Crystal; System; Theory; Remark; Result
initially bare α-Al2O3(0001), then modified (O replaced by 2 F: 5.1 per nm²); recoil ejection of AlF from the surface, kick along the outward normal to the group AlF as a whole, which has 2 Al-O and 2 Al-F bonds to the surface and whose Al lies 1.15 Å below the highest atom, 1.37 nm² cell at 0 K, one trajectory after a recoil of 7.644 eV, the departing fragment being the kicked atoms with any ligands that hung on them, less any that have broken away; r2SCAN molecular dynamics; may be off, as the trajectory didn't conserve energy well; force pulling the departing fragment back (at 231.74 fs) -0.93 eV/Å
a-HfO2 with each replaced O exchanged for 2 Cl, 7.5 per nm², starting from the bare surface; recoil ejection of HfCl3 from the surface, HfCl3 given 4.456 eV along the outward surface normal as one unit, bound by 3 Hf-Cl bonds, Hf 1.39 Å beneath the top atom, 1.19 nm² cell, T = 0 K, one MD run, leaving fragment counted as the kicked atoms and any ligands that stayed on them, without those that detached; r2SCAN molecular dynamics; a learned potential made the glass; "force pulling the departing fragment back (at 266.04 fs) 0.16 eV/Å; force pulling the departing fragment back (at 317.03 fs) 0.90 eV/Å; force pulling the departing fragment back (at 377.03 fs) 0.00 eV/Å; force pulling the departing fragment back (at 437.03 fs) -0.47 eV/Å; force pulling the departing fragment back (at 497.03 fs) 0.99 eV/Å; force pulling the departing fragment back (at 560.03 fs) 0.57 eV/Å"